| formula | symmetry | system | theory | remark | result |
|---|---|---|---|---|---|
| Mo thermal ALD on Mo(110) (precursor: Mo(allyl)Cp(CO)2, reactant: H₂O₂) | - | doses: 10 Pa for 2 s then 100 Pa for 10 s, with 5 s purges | a mean-field microkinetic model on optB88-vdW//rev-vdW-DF2 (worse than guessing on published processes) | this model missed its lab check; the precursor already loosens a ligand as it lands; the model has no sink for the precursor's carbon, so any that stays limits growth; saturation is unsure, as dense layers rebuild the surface; no growth of Mo, with solid MoO2 favoured; that may be false, as this functional puts deposition too far uphill | net Mo growth per cycle (100 °C) 0.00 atoms/nm²; net Mo growth per cycle (200 °C) 0.00 atoms/nm² |
| breakdown of SiI(CH₃)₃ already adsorbed on copper (111) into SiI(CH₃)₂* and CH₃* | - | - | harmonic transition-state theory on rev-vdW-DF2 | this method missed its lab check on barriers; only an estimate, as no saddle converged | log10 of the forward rate constant in s⁻¹ (200 °C) 0.8; log10 of the forward rate constant in s⁻¹ (300 °C) 2.7; log10 of the forward rate constant in s⁻¹ (400 °C) 4.0; log10 of the reaction probability per collision from the gas (300 °C) -7.9 |
| a-Al₂O₃ (7.2 OH/nm²) | - | reaction O-[C4H12NSi]* + AlMe2(OiPr) → O-AlMe(OiPr)* + [C4H12NSi]Me (AlMe2(OiPr) = isopropoxodimethylaluminium) at a full inhibitor layer of bis(dimethylamino)dimethylsilane (bound by SiMe2(NMe2)2 + H* → SiC4H12N* + C2H7N; 1.8 per nm²), A = 1.11 nm², P = 10 Pa | transition-state theory on rev-vdW-DF2//r2SCAN+rVV10 | not checked against measurements; one patch of a glass that a learned potential made; the slab has a lower form; with estimated vibrations | log10 of the net rate per site in s⁻¹, ignoring competing reactions (150 °C) -18.4; log10 of the net rate per site in s⁻¹, ignoring competing reactions (250 °C) -13.6; log10 of the net rate per site in s⁻¹, ignoring competing reactions (350 °C) -12.0 |
| first transition state in the aqueous cleavage of the Si-N bond of Si(NH2)2F-NHSiH3 (a cluster model of silicon nitride) by water (helped by F⁻) | - | 3 further explicit waters, etchant at 1 mol/L, associative path; at this point: Si-O forms and H transfer | B3LYP-D4/C-PCM | - | Si-N distance (bond to the leaving group) 1.717 Å; magnitude of the imaginary frequency 116 cm-1; Si-O distance (forming bond) 2.380 Å; angle between the forming bond and the bond to the leaving group 81 degrees |
| gas-phase reaction RuCpCl(CO)2 → RuCl(CO)2 + Cp | - | - | CCSD(T)//PBE0-D3(BJ) | not checked against measurements | bond dissociation enthalpy at 298 K 362.4 kJ/mol |
| bare W(110) | - | reaction SiMe3(NEt2) → SiMe3* + NEt2* (SiMe3(NEt2) = (diethylamino)trimethylsilane), 1.13 nm² cell, gas at 10 Pa | transition-state theory on rev-vdW-DF2//r2SCAN+rVV10 | this method missed its lab check on sticking probabilities; with estimated vibrations | log10 of the rate constant of the reaction from the adsorbed state in s⁻¹ (250 °C) 4.4 |
| α-cristobalite SiO₂(101) surface with 4.9 single silanol groups per nm² | - | Mo atom (in C3H7Cl3MoO; bonded to O and 3 Cl, and to 2 O of the surface) of the adsorbed product of the step O-MoCl4* + iPrOH → O-MoCl3(OiPr)* + HCl (earlier: MoCl5 binds at O-H and loses Cl as HCl), surface coverage 0.61 nm⁻² | r2SCAN ΔSCF on r2SCAN+rVV10 geometries | not checked against measurements; the product may have lower forms; about the mean of a spin-split line; functionals disagree widely; less sure for a transition metal in a compound | core-level Mo 3d5/2 binding-energy shift (relative to Mo bonded to 6 C in gaseous hexacarbonylmolybdenum) 3.23 eV; initial-state part of the Mo 3d5/2 shift (relative to Mo bonded to 6 C in gaseous hexacarbonylmolybdenum) 3.82 eV; final-state (screening) part of the Mo 3d5/2 shift (relative to Mo bonded to 6 C in gaseous hexacarbonylmolybdenum) -0.59 eV |
| gas-phase dissociation SiH3(SiMe3) → SiH2(SiMe3) + H | - | - | ωB97M-V//ωB97X-D3(BJ) | not checked against measurements | bond dissociation energy at 0 K 3.77 eV |
| WCl₂⁺ formation from gas-phase WHCl₂ (e⁻ + WHCl₂ → WCl₂⁺ + H + 2e⁻) | - | - | r2SCAN-D4//ωB97X-D3(BJ) | not checked against measurements | thermochemical threshold energy at 0 K 10.87 eV |
| CH₂(a) → CH(a) + H(a) on the Si-terminated (111) face of CoSi₂ | - | - | rev-vdW-DF2 | - | C-H distance in the transition state (breaking bond) 1.86 Å; magnitude of the transition state's imaginary frequency (rigid slab) 767 cm-1; net Bader charge on the adsorbate in the transition state -1.36 e; zero-point correction to the forward barrier -0.15 eV |
| hydrogen-passivated silicon (110) surface outside the reaction site | - | reaction SiCl4(g) → SiCl3* + Cl* (dissociative adsorption) at two bonded surface atoms (bare Si and bare Si), A = 1.25 nm² per surface cell | r2SCAN+rVV10 | - | Si-Si distance at the transition state (a bond that the reaction forms) 3.23 Å; Cl-Si distance at the transition state (a bond that the reaction forms) 2.40 Å; Si-Cl distance at the transition state (a bond that the reaction breaks) 2.19 Å; lower bound on the transition state's imaginary frequency 122 cm-1 |
| Hf1 Si1 | Pnma | chlorine interstitial defect (Clᵢ) | RPBE | not checked against measurements | formation energy relative to that of Cl's most stable site (extreme Hf-rich limit, where a native defect costs no energy) 4.75 eV; formation energy relative to that of Cl's most stable site (extreme Si-rich limit, where a native defect costs no energy) 2.82 eV; formation energy relative to that of Cl's most stable site (chemical potentials midway between their two extremes) 3.05 eV |
| perovskite-phase SrTiO₃ | - | (110) film at +2% biaxial strain, space group Cc, pseudocubic axes a ≤ b, single domain at 0 K and fixed strain | r2SCAN+rVV10 with PBEsol's Born charges and ε∞ | this method missed its lab check; the cell is polar, so this may be a frozen ferroelectric's response; omits the quantum motion that keeps real SrTiO3 non-polar | mean static permittivity 114; static permittivity normal to the film 117; static permittivity along a 131; static permittivity along b 131; static permittivity along c 80.6 |
| Hf2 Pt3 | I4/mmm | r2SCAN-optimized geometry | r2SCAN + Boltzmann transport with a constant mean free path | not checked against measurements; the lattice has imaginary phonons at 295 K in one or more functionals | transverse orbital magnetoresistance Δρ/ρ (averaged over three axes, with field times mean free path at 100 T nm) 1.1 %; transverse orbital magnetoresistance Δρ/ρ (averaged over three axes, with field times mean free path at 1000 T nm) 36 %; longitudinal orbital magnetoresistance Δρ/ρ (averaged over three axes, with field times mean free path at 100 T nm) 0.35 %; longitudinal orbital magnetoresistance Δρ/ρ (averaged over three axes, with field times mean free path at 1000 T nm) 11 % |
| C | Fd-3m | O on C's site next to O on C's site, in its lowest form at each charge | DFT-r2SCAN | the spin is unsure | transition level above valence band (+1/0) 1.53 eV; pressure coefficient of the transition level's height above the valence band (+1/0) 10 meV/GPa; pressure coefficient of the transition level's depth below the conduction band (+1/0) -5 meV/GPa |
| Ga1 In1 O4 Zn1 | R3m | chromium on the gallium site (CrGa), ordered cell, q = +1, 2 unpaired spins, no phonon-electron scattering, n_def = 1e20 cm⁻³, isotropic average | r2SCAN + T-matrix and Boltzmann transport | this method missed its lab check on dopants that give free carriers; the defect's scattering is probably a little low; leaves out scattering by the defect's spin or reorientation; the real, disordered material conducts heat much less well; probably a little high, from the phonon mesh | reduction of the lattice thermal conductivity at 300 K 3.6 %; added thermal resistivity at 300 K 1.5 m K/kW |
| gaseous CuC14H25N2O, the monomer of Cu2(C14H25N2O)2 (C14H25N2O has SMILES COC(=NC1CCCCC1)[N-]C1CCCCC1) | - | from the crystal with space group P21/c, 2 formula units per primitive cell | rev-vdW-DF2 | - | dipole moment 1.13 D; lowest harmonic wavenumber 21 cm-1 |
| wurtzite GaN | P6₃mc | nitrogen-nitrogen pair (Nᵢ–Nᵢ), charge +1, spin 1/2, about C1 symmetry, nucleus: Ga with 4 N at 1.91 to 1.95 Å, 2.73 Å from the atom with the most spin | DD-PBE0 on HSE06 geometries | - | quadrupole coupling eQVzz/h of ⁶⁹Ga 14.3 MHz; net spin on the atom (in its Voronoi cell) 0.014 electrons |
| a-Si₃N₄ with 4.3 NH₂/nm² and 4.3 NH/nm² | - | reaction [CHO2]* + Ru(tmm)(CO)3 → [CHO2]Ru(tmm)(CO)2* + CO (Ru(tmm)(CO)3 = tricarbonyl(trimethylenemethane)ruthenium) at a full inhibitor layer of HCOOH (bound by HCOOH + NH2* → CHO2* + NH3; 4.3 per nm²), less one molecule per cell,, A = 1.16 nm², P = 10 Pa | transition-state theory on r2SCAN+rVV10 | not checked against measurements; its edge-sharing tetrahedra may be unusually reactive; one patch of a glass that a learned potential made; the slab has a lower form; with estimated vibrations | log10 of the net rate per site in s⁻¹, ignoring competing reactions (150 °C) -12.9; log10 of the net rate per site in s⁻¹, ignoring competing reactions (250 °C) -10.5; log10 of the net rate per site in s⁻¹, ignoring competing reactions (350 °C) -8.8 |
| Σ29 (423)[11-2] symmetric tilt grain boundary in CsCl-type IrAl | - | - | RPBE | not checked against measurements | work of separation 2.77 J/m² |
| Hf₀.₅Zr₀.₅O₂ (Pca2₁) doped with Ge at 6.25% of the cation sublattice | - | (001) film, -2% biaxial strain, Hf₁₅Zr₁₅Ge₂O₆₄ SQS cell, homogeneous polarization switching via the tetragonal phase | DFT-PBEsol | the same calculation in r2SCAN+rVV10 missed its lab check; real films switch at far lower fields | intrinsic coercive field from the path's steepest slope (forward) 9.5 MV/cm; intrinsic coercive field from the path's steepest slope (backward) 10.8 MV/cm |
| a-In–Ga–Zn–O with cation ratio In:Ga:Zn = 1:3:6 | - | Zn atom (neighbours O at 1.97, 2.08 and 2.09 Å; H at 1.56 Å; nearest metal Ga at 2.97 Å; 1.56 Å from the defect) at interstitial H (charge -1; as H on metal; nearest metals Zn at 1.6 Å, Ga at 2.4 Å, Zn at 2.8 Å, Zn at 2.9 Å and Zn at 3.0 Å) | HSE06 on r2SCAN geometries | such values missed their lab check; a learned potential made the glass; usually not the lowest form at this charge | quadrupole coupling C_Q of ⁶⁷Zn 28.7 MHz; field-gradient asymmetry η 0.83 |
| Hf1 O4 Zr1 | Pc | oxygen-oxygen pair (Oᵢ–Oᵢ), polar orthorhombic phase, Hf and Zr in alternate (001) planes, charge -1, spin 1/2, about C1 symmetry, nucleus: Zr with 9 O at 2.04 to 2.82 Å, 2.1 Å from the atom with the most spin | DFT-HSE06 | this charge is never the stable one; the isotropic part is numerically unsure by about 3 MHz; the isotropic part lacks core polarization | isotropic ⁹¹Zr hyperfine coupling a 15.3 MHz |
| amorphous Ga-Zn oxide (Ga:Zn = 1:2) | - | Zn atom (bonded to 5 O; 3.98 Å from the defect) at an O vacancy holding one H (charge +1; as H on metal; the missing O was bonded to 4 Zn; nearest metals Zn at 1.8 Å, Zn at 2.0 Å, Zn at 2.5 Å, Zn at 3.0 Å and Ga at 3.0 Å) | DFT-r2SCAN | such values missed their lab check; a learned potential made the glass | quadrupole coupling C_Q of ⁶⁷Zn 27.9 MHz; field-gradient asymmetry η 0.42 |
| Ru(0001), with a quarter layer of O in hcp hollows (2×2) | - | Cl atom (in Cl3Ti; bonded to Ti, and to Ru of the surface; one of 2 alike) of the adsorbed product of the step TiCl4 → TiCl3* + Cl*, coverage 0.99 per nm² | r2SCAN ΔSCF on r2SCAN+rVV10 geometries | its lab check passed, but had no case like this; the product may have lower forms | core-level Cl 2p3/2 binding energy (from the Fermi level, calibrated to one measured line) 198.17 eV |
| Si at the Cu(111)/Ru(0001) coincidence interface | - | substituting on the most open Cu site, one solute atom per 0.72 nm², matched at 13:12 surface cells, rotated by 16.1°, Ru strained by -2.7% and -2.7% | DFT-r2SCAN | not checked against measurements; an idealized interface, with no sites tried inside the Ru | segregation energy from a substitutional site in bulk Cu (negative if bound) -0.39 eV |
| bare TiN(100) slab | - | MoOF4 adsorbed on a full inhibitor layer of acetic acid (bound by AcOH → C2H3O2* + ½ H2; 5.6 per nm²), less one molecule per cell,, A = 1.78 nm², P = 10 Pa | transition-state theory on optB88-vdW//r2SCAN+rVV10 | not checked against measurements; with estimated vibrations | log10 of the equilibrium fractional coverage by the intact molecule, ignoring reactions (400 °C) 0.0 |
| an isolated pair of neutral Se and Te atoms | - | lowest electronic state found, spin-unrestricted | scalar-relativistic r2SCAN | - | expectation value of S² (1.3 Å apart) 2.01; expectation value of S² (1.4 Å apart) 2.01; expectation value of S² (1.5 Å apart) 2.01; expectation value of S² (1.6 Å apart) 2.01; expectation value of S² (1.8 Å apart) 2.01; expectation value of S² (2 Å apart) 2.01 |
| amorphous In-Ga-Zn oxide (In:Ga:Zn = 10:1:1) | - | In atom (bonded to 6 O at 2.07 to 2.63 Å), defect-free, quenched sample 3 | DFT-r2SCAN | such values missed their lab check, which had only other elements; a learned potential made the glass; the sign means little, as η is near 1 | quadrupole coupling C_Q of ¹¹⁵In -258 MHz; field-gradient asymmetry η 0.97 |
| amorphous In-Zn oxide (In:Zn = 1:1) | - | Zn atom (bonded to 5 O; to 4 O without the defect; 2.11 Å from the defect) at an O vacancy holding one H (charge +1; as H on metal; the missing O was bonded to 1 In and 3 Zn; nearest metals Zn at 1.9 Å, Zn at 2.0 Å, Zn at 2.1 Å, Zn at 2.7 Å and In at 3.0 Å) | DFT-r2SCAN | such values missed their lab check; a learned potential made the glass; includes a lasting rearrangement of the glass | quadrupole coupling C_Q of ⁶⁷Zn 34.9 MHz; field-gradient asymmetry η 0.58 |
| gaseous TaCl4(NC4H8) | - | name: tetrachloro(pyrrolidino)tantalum | binary-encounter-Bethe (BEB) theory on Hartree-Fock orbitals with an ωB97M-V threshold | not checked against measurements; Hartree-Fock's electronic state may differ from DFT's | electron-impact ionization rate coefficient (Maxwellian electrons, kT = 2 eV) 4.1e-16 m³/s; electron-impact ionization rate coefficient (Maxwellian electrons, kT = 3 eV) 4e-15 m³/s; electron-impact ionization rate coefficient (Maxwellian electrons, kT = 5 eV) 3e-14 m³/s; electron-impact ionization rate coefficient (Maxwellian electrons, kT = 10 eV) 1.7e-13 m³/s |
| CCN* → C2* + N* on Al/Rh-terminated RhAl(110) | - | - | RPBE//rev-vdW-DF2 | - | activation barrier from the adsorbed reactant 2.42 eV |